First-principles data

With r2SCAN on r2SCAN+rVV10 geometries, we obtain for the 2H polytype of MoS$_{2}$ (P63/mmc) with phosphorus replacing 6.25% of the sulfur (2.3×10²¹ dopant atoms per cm³) (bulk layered crystal, periodic array of neutral dopants, at the undoped r2SCAN+rVV10 lattice, no spin-orbit coupling) (remark: not checked against measurements) an energy of the conduction valley at K relative to the band edge (undoped host) of 0.064 eV and a change on doping in the energy of the conduction valley at K relative to the band edge of 0.031 eV.
Calculations on an O atom (neighbours Ga at 1.88 Å (which has 4 O), Ga at 1.92 Å (5 O), Zn at 1.93 Å (5 O); 2.4 Å from the defect) at interstitial H (charge -1; as H on metal; nearest metals Ga at 1.7 Å, Ga at 2.0 Å, Ga at 2.5 Å, Zn at 2.9 Å and Ga at 3.1 Å) in amorphous Ga-Zn-O with Ga:Zn = 5:1 with r2SCAN (remark: not checked against measurements; a learned potential made the glass; usually not the lowest form at this charge; without the cell's charged background, about 0.2 eV higher per unit of positive charge; with the core hole its sign may differ) yield an initial-state O 1s binding-energy shift (relative to its element's mean in the defect-free film) of -0.78 eV and an initial-state O 1s binding-energy shift (relative to the same atom without the defect) of -0.73 eV.
Calculations on an O atom (bonded to 2 In and 1 Zn; 3.96 Å from the defect) at interstitial H (charge +1; as a hydroxyl; nearest metals Zn at 2.7 Å, Zn at 2.7 Å, Zn at 2.7 Å, Zn at 3.5 Å and In at 3.8 Å) in low-density a-InGaZnO$_{4}$ model with ρ = 5.24 g·cm⁻³ with LAK on r2SCAN geometries (remark: such values missed their lab check; a learned potential made the glass) yield a quadrupole coupling C_Q of ¹⁷O of 3.43 MHz.
Calculations on an O atom (bonded to 1 In and 3 Zn; 3.53 Å from the defect) at interstitial H (charge +1; as a hydroxyl; nearest metals Zn at 2.1 Å, Zn at 2.4 Å, In at 2.6 Å, In at 2.7 Å and Zn at 2.7 Å) in amorphous In-Zn-O with In:Zn = 1:3 with HSE06 on r2SCAN geometries (remark: such values missed their lab check; a learned potential made the glass; includes a lasting rearrangement of the glass; the sign means little, as η is near 1) yield a quadrupole coupling C_Q of ¹⁷O of -1.70 MHz.
With LDA, we obtain for a monolayer of GeSe isostructural with SnS (at +2% strain along the zigzag axis with the other axis held, uniform polarization reversal at fixed lattice) (remark: not checked against measurements) a switching barrier of 8.60 meV per 4-atom cell.
With ωB97X-D3(BJ), we obtain for gaseous MoO2EtCl⁺ (doublet, cation of: chloro(ethyl)dioxomolybdenum) a zero-point energy of 1.910 eV.
With ωB97M-V//ωB97X-D3(BJ), we obtain for the gas-phase ion-pair formation e⁻ + GeCl(OEt) → GeCl⁻ + OEt⁺ (rearranged) + e⁻ (remark: not checked against measurements) a thermochemical threshold energy at 0 K of 8.92 eV.
Calculations on a Ga atom (bonded to 3 C, and to N of the surface) of intact adsorbed GaMe3 on TiN(100) (clean surface) (coverage 0.86 per nm²) with RPBE ΔSCF on r2SCAN+rVV10 geometries (remark: its lab check passed, but had no case like this; its calibration, in a metal, may not carry over; the hole is probably overscreened in this small cell) yield a core-level Ga 2p3/2 binding energy (from the Fermi level, calibrated to one measured line) of 1117.32 eV.
With rev-vdW-DF2//r2SCAN+rVV10, we obtain for the reaction CF3COOH → O2CCF3* + H* on OH-terminated amorphous HfO$_{2}$ (6.7 OH nm⁻²) (1.19 nm² cell) (remark: not checked against measurements; one patch of a glass that a learned potential made; other bonds change too) a reaction energy (from the separated reactants to the adsorbed products) of -1.55 eV.
Calculations on a single Cs impurity in carbon-doped silicon oxide (SiCOH) with 25% CH$_{2}$ bridging (charge +1, Fermi level at mid-gap, mean over cells' lowest sites) with HSE06 on r2SCAN geometries (remark: not checked against measurements; the glass is a bond-switching model) yield a solution energy (against a free Cs atom) of -2.43 eV.
With CCSD(T)//ωB97X-D3(BJ), we obtain for the gas-phase oxidative addition RhCl(PF3) + CH3CH2I → Rh(C2H5)ClI(PF3) (remark: the same calculation in ωB97M-V missed its lab check on activation energies; backside and radical paths weren't searched; its basis overbinds saddles with such heavy atoms, so the barrier is probably too low) an activation enthalpy at 298 K (from separated reactants, singlet path) of -78.1 kJ/mol.
With HSE06 on r2SCAN geometries, we obtain for an O atom (bonded to 3 In and 1 Zn at 2.01 to 2.13 Å) in amorphous In-Ga-Zn-O (In:Ga:Zn = 2:1:1) (defect-free, quenched sample 2) (remark: such values missed their lab check; a learned potential made the glass) a quadrupole coupling C_Q of ¹⁷O of -1.63 MHz.
With B3LYP-D4/C-PCM with 12 explicit outer waters, we obtain for [CrF$_{4}$(H$_{2}$O)$_{2}$]⁻ dissolved in water (octahedral, quartet) a mean bond length from Cr to F of 1.914 Å, a mean bond length from Cr to water of 2.040 Å, a number of hydrogen bonds donated to the outer waters of 4 and a number of hydrogen bonds accepted from the outer waters of 7.
With HSE06, we obtain for interstitial O in amorphous In-Ga-Zn-O with an In:Ga:Zn atomic ratio of 1:3:6 (at a site where it rests at charge 0 as a peroxide ion, with O bonded to Ga at 1.92 Å, Zn at 2.13 Å, Zn at 2.19 Å, and O bonded to Zn at 2.08 Å, Ga at 2.08 Å, Fermi level at the conduction band minimum, against ½O2) (remark: a learned potential made the glass; not checked against measurements, and a related check on crystals missed; one site in one model; includes a lasting rearrangement of the glass) a formation energy (charge -2) of -1.61 eV.
Calculations on the removal of one surface atom as SiCl2(g) on Si(110) with one H on every top Si atom after H→Cl exchange of 9.6 per nm² (1.25 nm² cell) with RPBE//r2SCAN+rVV10 (remark: not checked against measurements; an upper bound) yield a removal energy (at the easiest site found, with any ligands taken from the surface) of 1.18 eV.
Calculations on a coherent, periodic (111) multilayer of perovskite-phase SrTiO$_{3}$ and SrZrO$_{3}$ (1 and 1 cation planes in turn, stress-free, space group P21/c, pseudocubic axes a ≤ b ≤ c) with PBEsol (remark: not checked against measurements) yield a lattice constant a of 3.985 Å, a lattice constant b of 3.996 Å, a lattice constant c of 3.996 Å, a volume per formula unit of 63.63 Å³, a mean bond angle at the anions that join octahedra of 161.8 degrees and a largest deviation of a cell angle from 90° of 0.1 degrees.
With r2SCAN, we obtain for an extra Bi atom in amorphous W2N (relaxed from the largest voids, mean over sites) (remark: not checked against measurements; a learned potential made the glass) a solution energy (against bulk Bi) of 2.07 eV.
Calculations on polar orthorhombic (Pca21) ZrO2 with Ge on 6.25% of the cation sites, with the dopants filling adjacent cation planes in turn, normal to the polar phase's b axis (stress-free, Zr30Ge2O64 cell, uniform polarization reversal with the polar and spacer layers swapping roles) with r2SCAN+rVV10 (remark: not checked against measurements; the path passes a structure below both polar states) yield a switching barrier of 4.9 meV per formula unit.
With LAK on r2SCAN geometries, we obtain for a Zn atom (bonded to 3 O and 1 H; to 4 O without the defect; 1.98 Å from the defect) at an O vacancy holding two H (charge 0; as two H on metals; the missing O was bonded to 1 In and 3 Zn; nearest metals Zn at 2.0 Å, Zn at 2.1 Å, In at 2.4 Å, Zn at 2.6 Å and Zn at 2.6 Å) in amorphous In-Zn oxide (In:Zn = 1:5) (remark: such values missed their lab check; a learned potential made the glass) a quadrupole coupling C_Q of ⁶⁷Zn of 40.7 MHz.
Calculations on three-coordinated Si defect (2 × Si, 1 × O neighbors) near the interface of Si(001) with HfSiO$_{4}$ (0.6 Å into the Si from interface 2, the lower (001) face of Si against HfSiO4, total charge 0, reaction: Si-H → bare Si + H in a nearby bond) with r2SCAN (remark: one path at one site in one model; the same calculation in HSE06 missed its lab check) yield a forward barrier of 2.68 eV.
With PBE0-D3(BJ), we obtain for gaseous YCp2(SiH3) a dipole moment of 4.68 D, a HOMO energy of -5.84 eV, a theoretical HOMO-LUMO gap of 4.16 eV, a zero-point energy of 500.0 kJ/mol, a standard entropy at 298 K of 503 J/(mol K) and a harmonic wavenumber of the strongest infrared band of 802 cm-1.
Calculations on a shorted SrRuO$_{3}$(001)/BaTiO$_{3}$(001)/SrRuO$_{3}$(001) MFM stack (tetragonal P4mm ferroelectric, RuO$_{2}$ electrode termination) (17 cation planes thick, ending in BaO, cubic perovskite SrRuO3 strained to fit the film, abrupt single-domain model, with Pb in place of all the outermost cations at its top interface, polarized toward the top interface) with r2SCAN+rVV10 (remark: not checked against measurements; sensitive to spin) yield an electric displacement field in the film's middle of 21.3 μC/cm².
With harmonic transition-state theory on rev-vdW-DF2, we obtain for the reaction W(CH3)4* → W(CH3)3* + CH3* on W(110) (remark: this method missed its lab check on barriers) a log10 of the forward rate constant in s⁻¹ (200 °C) of 12.5, a log10 of the forward rate constant in s⁻¹ (300 °C) of 12.6, a log10 of the forward rate constant in s⁻¹ (400 °C) of 12.7 and a log10 of the backward rate constant in s⁻¹ (300 °C, per site at unit coverages) of 6.4.
With rev-vdW-DF2, we obtain for the reaction 3/2 [RhCl(CO)2]2(g) + 11/2 SiH4(g) → Rh3Si4(s) + 3/2 SiCl2(g) + 6 CO(g) + 11 H2(g) (remark: this method missed its lab check, putting depositions too far uphill) an electronic reaction energy of -1.16 eV, a reaction free energy with each gas at 1 bar (200 °C) of -8.62 eV, a reaction free energy with each gas at 1 bar (300 °C) of -10.01 eV and a reaction free energy with each gas at 1 bar (400 °C) of -11.42 eV.
Calculations on Er-doped, O-deficient tetragonal Hf$_{0.5}$Zr$_{0.5}$O$_{2}$ (P42/nmc) with Er on 6.25% of cation sites and compensating vacancies on 1.56% of O sites (stress-free, one quasi-random Hf15Zr15Er2O63 cell) with r2SCAN+rVV10 yield a mean Born effective charge of Er of 3.97 e, a mean Born effective charge of Hf of 5.28 e, a mean Born effective charge of Zr of 5.39 e and a mean Born effective charge of O of -2.67 e.
With HSE06, we obtain for a Mn$_{\mathrm{Si}}$ center in 4H-SiC (4H polytype, charge 0, spin 3/2, on the hexagonal site of Si, about C3v symmetry, nucleus: Si with 4 C at 1.88 to 1.89 Å, 3.09 Å from the atom with the most spin, mean of 6 alike) (remark: may be spin-contaminated; the isotropic part lacks core polarization) a principal ²⁹Si hyperfine value (smallest in size) of -9.70 MHz, a principal ²⁹Si hyperfine value (middle in size) of -10.0 MHz and a principal ²⁹Si hyperfine value (largest in size) of -12.1 MHz.
With ωB97M-V//ωB97X-D3(BJ), we obtain for the Cl⁻ + Zr(NH$_{2}$) dissociation channel of isolated ZrCl(NH$_{2}$)⁻ (remark: not checked against measurements; a ground state's spin is unsure) a dissociation energy at 0 K of 2.58 eV.
Calculations on a Si$_{\mathrm{i}}$ center in wurtzite GaN [No. 186] (charge +4) with r2SCAN + T-matrix (remark: not checked against measurements; the defect's scattering is probably a little low; a weak resonance can come from the cell's size) yield a resonant phonon-scattering frequency of 2.4 THz.
With r2SCAN ΔSCF on r2SCAN+rVV10 geometries, we obtain for a surface Al atom (bonded to 2 Al, and to 2 O and Cl of the adsorbate; 1.2 Å above the adsorbate-free surface's top heavy atom) beside reacted MoO2Cl2 (split into ClMo (on Al), 2 × O (on Al) and Cl (on Al)) on bare Al(111) (coverage 0.91 per nm²) (remark: its lab check passed, but had no case like this; other products may be lower) a core-level Al 2p3/2 binding energy (from the Fermi level, calibrated to one measured line) of 73.85 eV, a core-level Al 2p3/2 binding-energy shift (relative to the substrate's own line) of 1.20 eV, an initial-state part of the Al 2p3/2 shift (relative to the substrate's own line) of 0.57 eV and a final-state (screening) part of the Al 2p3/2 shift (relative to the substrate's own line) of 0.63 eV.
With r2SCAN+rVV10, we obtain for the tetragonal polymorph of Hf$_{0.5}$Zr$_{0.5}$O$_{2}$ (P42/nmc) with 6.25% of its cation sites taken by Sc and 6.25% by Ta (stress-free, one quasi-random Hf14Zr14Sc2Ta2O64 cell) (remark: this method missed its lab check) an energy relative to the polar Pca21 phase of 54.8 meV per formula unit.
Calculations on the reaction PCl3 → PCl2(HO)* + Cl* (in which its P-Cl bond parts, with what it took from the surface in brackets) on OH-terminated amorphous Al$_{2}$O$_{3}$ (7.2 OH nm⁻²) (1.11 nm² cell, gas at 10 Pa) with transition-state theory on HSE06-D3(BJ)//r2SCAN+rVV10 (remark: r2SCAN+rVV10 missed its lab check on sticking probabilities; a product has no bond to the surface, and might desorb; includes a surface proton's move; no saddle was found; one patch of a glass that a learned potential made; the product can fall back, so it assumes a further step that takes 1 s; the slab has a lower form) yield a log10 of the net rate per site in s⁻¹, ignoring competing reactions (150 °C) of 3.3, a log10 of the net rate per site in s⁻¹, ignoring competing reactions (250 °C) of 0.3, a log10 of the net rate per site in s⁻¹, ignoring competing reactions (350 °C) of -1.8 and a log10 of the net rate per site in s⁻¹, ignoring competing reactions (450 °C) of -3.2.
With r2SCAN ΔSCF on r2SCAN+rVV10 geometries, we obtain for a surface Al atom (bonded to 4 N, and to Ga of the adsorbate; 1.0 Å below the adsorbate-free surface's top heavy atom) beside reacted GaMe3 (split into CH3Ga (on Al and N) and 2 × CH3 (on Al)) on AlN(10$\bar{1}$0) (clean surface) (coverage 1.08 per nm²) (remark: its lab check passed, but had no case like this; other products may be lower) a core-level Al 2p3/2 binding-energy shift (relative to the substrate's own line) of 0.02 eV, an initial-state part of the Al 2p3/2 shift (relative to the substrate's own line) of -0.02 eV and a final-state (screening) part of the Al 2p3/2 shift (relative to the substrate's own line) of 0.04 eV.